First-principles data

1. Br₄CsCu₂Li [I222], uniaxial [100] strain of +1%: r2SCAN+D3(BJ) theoretical direct gap E_g,dir 3.054 eV
2. BeMgZn2S4 [P-42m], -1.5% biaxial strain in the (100) plane, other dimensions held: DFT (PBEsol) static ε_r 8
3. GeO₄Zr [I4₁/amd]: DFT (LDA) theoretical band-gap energy 4.3 eV
4. BrGaI₂ [P1̄], at 2 GPa: SevenNet-0+D3(BJ) (machine-learned potential) lowest Γ-point phonon frequency excluding acoustic modes (imaginary reported as negative) 30.39 cm-1